DFT results

Ba3Sr3P3ICl2 in Cm, No. 8, -3.6% biaxial strain in the (001) plane, other dimensions held / DFT (r2SCAN) (remark: without LO-TO splitting) / highest zone-center phonon frequency: 271 cm⁻¹